{"compound": "BaMgAu2", "space_group": "R-3m", "method": "r2SCAN+SOC", "enthalpy of formation [eV atom⁻¹]": -0.71}
{"compound": "Ag₂Ga₂SSe₃", "space_group": "R3m, #160", "system": "using the In₂Ga₂SSe₃ cell parameters", "method": "r2SCAN+D3(BJ)", "average distance from each atom to its closest neighbor [Å]": 2.507, "Ag-site bond length averaged over the 4 nearest neighbours [Å]": 2.581}